Calculated properties

Formula, Symmetry, Functional, Remark, Excess enthalpy over a mechanical mixture of I41md NbP and I41md TaP [meV per atom]
Ta3NbP4, "C2, no. 5", r2SCAN+rVV10, doubtful: it includes the strain energy of another functional's geometry, -1.637
TaNb3P4, "C2, no. 5", PBEsol, -, -1.226
TaNbP2, Pc, PBEsol, -, -1.568